DFT results

FeUSi (Pnma) was studied in DFT-HSE06, where its DOS within ~0.4 eV of E$_{F}$ equals 0.939 states/eV per atom.
Within DFT (LDA), Ir$_{2}$Y$_{3}$Mg (P4/mmm) is found to have a DOS within ~0.2 eV of E$_{F}$ of 0.586 states/eV per atom.
The (110) facet of SnRu$_{5}$Ti$_{4}$ (P4/mmm) (4.3 Å film) was studied in DFT-HSE06 (remark: doubtful: it includes the strain energy of another functional's geometry), where its specific surface energy equals 2.45 J/m^2.
A neutral missing iron atom in Fe$_{4}$ZnMnO$_{8}$ (F$\bar{4}$3m) (28-atom cell) was studied in DFT-HSE06, where its DOS within ~0.4 eV of E$_{F}$ equals 0.046 states/eV per atom, its degree of spin polarisation around E$_{F}$ equals 90.06 %, its total spin moment per cell equals 18 Bohr magnetons and its max. atomic spin moment m$_{s}$ equals 3.890 Bohr magnetons.